{"compound": "In3PAsSb", "space_group": "P3m1", "system": "(11-20) surface, 8.7 Å film", "method": "PBEsol", "average nearest-neighbor distance [angstrom]": 2.608, "slab thickness between the outermost nuclei [angstrom]": 7.691, "minimum atomic pair distance r_min [angstrom]": 2.521}
{"compound": "Cu3MnNi4", "space_group": "I4/mmm, tetragonal", "method": "PBEsol", "largest atomic spin magnetic moment [μ_B]": 3.249}